Simulation summary

hybrid DFT (HSE06) predicts that an In vacancy near the interface of pseudomorphic In0.5Ga0.5As on InP(001) (0.8 Å into the InP from interface 1, at a site bonded to 2 As + 2 P) (remark: one site in one model; the defect moves or rebonds away from this site) has a net spin magnetic moment in charge state 0 of 1 μ_B, a shortest P–As separation across the vacancy, charge state 0 of 2.39 Å and a largest Hirshfeld-projected spin on any one atom, an Ga atom, charge state 0 of 0.34 μ_B. RPBE-D3(0) on r2SCAN+rVV10 geometries gives free-standing graphene with a 16-atom hole (four rings, fused as in pyrene) whose 10 rim atoms each carry one F (in a periodic sheet of 122 atoms) (remark: the spin state depends on the k-mesh) a total magnetic moment of 0.02 μ_B. hybrid DFT (HSE06) gives an O vacancy with added 2 H near the interface of SiO2 on Si(001) (model 3) (Si side of interface 1, d = 0.3 Å) (remark: one site in one model) a net spin magnetic moment in charge state +1 of 1 μ_B and a largest Hirshfeld-projected spin on any one atom, an Si atom, charge state +1 of 0.41 μ_B. hybrid DFT (HSE06) gives a single Zr atom adsorbed on a suspended h-BN monolayer (remark: such sites, shapes and spins missed their lab check) a total magnetic moment (spin only) in charge state 0 of 4 μ_B, a nearest-neighbor Zr–N distance in charge state 0 of 2.55 Å, a Bader charge on Zr (q = 0) of 0.39 e, a total magnetic moment (spin only) in charge state -1 of 1 μ_B, a nearest-neighbor Zr–B distance in charge state -1 of 2.29 Å and a Bader charge on Zr (q = -1) of 0.15 e. hybrid DFT (HSE06) gives missing O atom with N added, near the boundary of amorphous HfO2 on amorphous SiO2 (at a depth of 0.3 Å in amorphous HfO2 from interface 1) (remark: one site in one model) a net spin magnetic moment in charge state +1 of 0.00 μ_B, a nearest-neighbour distance of the N atom (N–O), q = +1 of 1.539 Å and an IAO atomic charge of N for the defect in charge state +1 of -0.67 e. hybrid DFT (HSE06) gives C on Si's site with added H near the interface of nitrided SiO2 on the polar faces of 4H-SiC (Si-face 4H-SiC(0001)/nitrided SiO2 interface 1, 3.2 Å on the 4H-SiC side) (remark: one site in one model; the passivant doesn't stay bonded at the defect) a net spin magnetic moment in charge state +1 of 0.00 μ_B. hybrid DFT (HSE06) predicts that a gallium vacancy near the interface of SiO2 with the two polar faces of Al0.25Ga0.75N (Al0.25Ga0.75N side of interface 1 (metal face (0001), against SiO2), 5.8 Å deep, coordinated by 4 N) (remark: one site in one model; the defect moves or rebonds away from this site) has a net spin magnetic moment in charge state +2 of 1 μ_B, a shortest N···N separation across the vacancy, charge state +2 of 1.43 Å and a largest Hirshfeld-projected spin on any one atom, an N atom, charge state +2 of 0.60 μ_B. hybrid DFT (HSE06) gives interstitial H near the interface of SiO2 on Si0.75Ge0.25(110) strained to Si (0.2 Å from interface 1 inside Si0.75Ge0.25, charge-dependent bonding: 1 Si at +1, 1 Si at -1) (remark: one site in one model; its rebonding leaves an atom further out short of a bond; its depth differs with its charge) a net spin magnetic moment in charge state -1 of 0.00 μ_B, a nearest-neighbour distance of the H atom (H–Si), q = -1 of 1.500 Å and an IAO atomic charge of H for the defect in charge state -1 of -0.11 e. hybrid DFT (HSE06) gives Zn_Al at an interfacial Al dangling bond with three N back-bonds in Si3N4 on the polar faces of Al0.25Ga0.75N (cation-polar (0001) Al0.25Ga0.75N/Si3N4 interface #1, site 0.7 Å into Al0.25Ga0.75N) (remark: one site in one model) a net spin magnetic moment in charge state -1 of 1 μ_B, a nearest-neighbour distance of the Zn atom (Zn–N), q = -1 of 2.063 Å, an IAO atomic charge of Zn for the defect in charge state -1 of 1.19 e and a largest Hirshfeld-projected spin on any one atom, an Zn atom, charge state -1 of 0.35 μ_B. hybrid DFT (HSE06) predicts that (C_O + F) near the a-SiO2/a-InGaZnO4 interface (model 2) (at a depth of 3.7 Å in amorphous InGaZnO4 from interface 1) (remark: one site in one model) has a net spin magnetic moment in charge state +4 of 1 μ_B and a largest Hirshfeld-projected spin on any one atom, an C atom, charge state +4 of 0.39 μ_B. hybrid DFT (HSE06) gives H_i near the m-ZrO2(001)/a-SiO2 interface (amorphous SiO2 layer, 0.7 Å away from interface 1, bonded to 1 oxygen when the charge is +1 and to 1 silicon when it is -1) (remark: one site in one model) a net spin magnetic moment in charge state -1 of 0.00 μ_B, a nearest-neighbour distance of the H atom (H–Si), q = -1 of 1.522 Å and an IAO atomic charge of H for the defect in charge state -1 of -0.23 e. hybrid DFT (HSE06) gives a single Si vacancy in the near-interface region of Si2N2O on (001)-oriented Si (2.3 Å into Si from interface 1, 4-fold Si-coordinated site) (remark: one site in one model) a net spin magnetic moment in charge state -2 of 0.00 μ_B and a shortest Si···Si separation across the vacancy, charge state -2 of 2.56 Å. HSE06+D3(BJ) gives an O vacancy near the interface of amorphous Al2O3 on monolayer MoS2 (4.8 Å into the amorphous Al2O3 from interface 2, at a site bonded to 3 Al) (remark: one site in one model) a net spin magnetic moment in charge state 0 of 0.00 μ_B and a shortest Al···Al separation across the vacancy, charge state 0 of 2.73 Å. HSE06+D3(BJ) predicts that a W vacancy near the interface of amorphous Al2O3 on monolayer WSe2 (in monolayer WSe2, 3.2 Å from interface 2, coordinated by 6 Se) (remark: one site in one model; the carrier is trapped on other atoms nearby; a broken-symmetry spin state) has a net spin magnetic moment in charge state -3 of 1 μ_B, a shortest Se···Se separation across the vacancy, charge state -3 of 3.19 Å and a largest Hirshfeld-projected spin on any one atom, an W atom, charge state -3 of 0.38 μ_B. hybrid DFT (HSE06) gives an As dangling bond (backed by two Ga) with Se in place of the As near the interface of Al2O3 on As-terminated GaAs(001) (0.7 Å inside the GaAs from interface 1, where its top As-terminated (001) surface meets Al2O3) (remark: one site in one model) a net spin magnetic moment in charge state +2 of 0.00 μ_B, a nearest-neighbour distance of the Se atom (Se–As), q = +2 of 2.481 Å and an IAO atomic charge of Se for the defect in charge state +2 of -0.08 e. hybrid DFT (HSE06) predicts that a missing oxygen atom with 2 added fluorine atoms near the interface of o-Hf0.5Zr0.5O2(100) on a-SiO2 (at a depth of 1.9 Å in amorphous SiO2 from interface 1) (remark: one site in one model) has a net spin magnetic moment in charge state 0 of 0.00 μ_B. hybrid DFT (HSE06) gives C_O-H complex near the a-HfO2/a-InGaZnO4 interface (at a depth of 3.1 Å in amorphous InGaZnO4 from interface 1) (remark: one site in one model; its depth differs with its charge) a net spin magnetic moment in charge state 0 of 1 μ_B and a largest Hirshfeld-projected spin on any one atom, an C atom, charge state 0 of 0.60 μ_B. hybrid DFT (HSE06) predicts that Ga_Al near the a-Al2O3/a-In3GaZn2O8 interface (interface 1, depth 5.1 Å into a-Al2O3, 5 oxygen neighbors) (remark: one site in one model) has a net spin magnetic moment in charge state 0 of 0.00 μ_B, a nearest-neighbour distance of the Ga atom (Ga–O), q = 0 of 1.790 Å and an IAO atomic charge of Ga for the defect in charge state 0 of 1.17 e. hybrid DFT (HSE06) gives near-interfacial V_O in an amorphous HfO2/In2O3 bilayer, both layers amorphous (interface 1, depth 3.7 Å into a-In2O3, 3 indium neighbors) (remark: one site in one model) a net spin magnetic moment in charge state +1 of 1 μ_B, a shortest In···In separation across the vacancy, charge state +1 of 3.63 Å and a largest Hirshfeld-projected spin on any one atom, an In atom, charge state +1 of 0.41 μ_B. hybrid DFT (HSE06) predicts that missing O atom with H added, near the boundary of amorphous ZrO2 on amorphous Al2O3 (at a depth of 0.1 Å in amorphous Al2O3 from interface 1) (remark: one site in one model) has a net spin magnetic moment in charge state -1 of 0.00 μ_B, a nearest-neighbour distance of the H atom (H–Al), q = -1 of 1.861 Å and an IAO atomic charge of H for the defect in charge state -1 of -0.24 e. hybrid DFT (HSE06) predicts that near-interfacial V_O in an amorphous La2O3/HfO2 bilayer, both layers amorphous (interface 2, depth 4.5 Å into a-La2O3, 4 lanthanum neighbors) (remark: one site in one model) has a net spin magnetic moment in charge state 0 of 0.00 μ_B, a shortest La···La separation across the vacancy, charge state 0 of 3.77 Å and a largest Hirshfeld-projected spin on any one atom, an La atom, charge state 0 of -0.13 μ_B. hybrid DFT (HSE06) gives gallium vacancy near the heterointerface of pseudomorphic Al0.25Ga0.75N grown on GaN(0001) (interface 2: N-polar GaN(000-1) in contact with Al0.25Ga0.75N, site 6.1 Å into Al0.25Ga0.75N with 4 N neighbours) (remark: one site in one model; the defect moves or rebonds away from this site) a net spin magnetic moment in charge state +4 of 1 μ_B, a shortest N···N separation across the vacancy, charge state +4 of 1.26 Å and a largest Hirshfeld-projected spin on any one atom, an N atom, charge state +4 of 0.75 μ_B. hybrid DFT (HSE06) predicts that F at an O vacancy near the interface of SiO2 with relaxed Si0.5Ge0.5(001) (at a depth of 0.0 Å in amorphous SiO2 from interface 1) (remark: one site in one model; its depth differs with its charge) has a net spin magnetic moment in charge state 0 of 1 μ_B, a nearest-neighbour distance of the F atom (F–Si), q = 0 of 1.591 Å, an IAO atomic charge of F for the defect in charge state 0 of -0.54 e and a largest Hirshfeld-projected spin on any one atom, an Si atom, charge state 0 of 0.53 μ_B. hybrid DFT (HSE06) predicts that a missing O atom near the interface of noncrystalline SiO2 with the β-Ga2O3(-201) surface (β-Ga2O3 side of interface 1, 2.9 Å deep, site bound to 4 Ga atoms) (remark: one site in one model) has a net spin magnetic moment in charge state -2 of 0.00 μ_B and a shortest Ga···Ga separation across the vacancy, charge state -2 of 2.47 Å.